Compound & Space group & Method & Remark & E$_{mix}$ (ref. ThN and YN, both Fm$\bar{3}$m) [meV atom⁻¹] \\
\hline
YTh3N4 & Pm-3m & DFT-LDA & doubtful & 18.73 \\